{"compound": "SrPbTi₂O₆", "space_group": "P4/mmm", "system": "+2% biaxial strain in (001), no Poisson relaxation", "method": "PBEsol", "electron effective mass m* [m_0]": 0.61}
{"compound": "Sr2HfSnO6", "space_group": "Fm-3m", "system": "at 2 GPa", "method": "r2SCAN", "electron effective mass m* [m_0]": 0.36}